| Compound | Space group | Case | Functional | Remark | Result |
|---|---|---|---|---|---|
| tetragonal MoPdNi2Ge2 | P4mm, tetragonal | - | r2SCAN meta-GGA | without LO-TO splitting | ω_max(Γ) 285 cm^-1 |
| PdPt5Ag2 | Immm | +0.8% uniaxial strain along [001] | DFT (PBEsol) | - | V/N 15.3 Å³/atom |
| WRu2Cu | Ama2 | - | MACE-MPA-0 (machine-learned potential) | - | formation enthalpy 0.11 eV/atom |
| orthorhombic Ca3SnSe4 | Cmmm, orthorhombic | - | TM | - | hole eff. mass (directional harmonic avg.) 0.784 m_0 |